First-principles data

| Formula | Symmetry | Theory | Result |
|---|---|---|---|
| SnSi$_{2}$Ge$_{4}$C | Pm | r2SCAN+SOC | mixing energy relative to SnSi$_{6}$C and SnGe$_{6}$C in the Pm structure 28.14 meV per atom |
| Ba$_{2}$GaSbO$_{6}$ | Fm$\bar{3}$m | WC | calculated energy band gap 0.00 eV |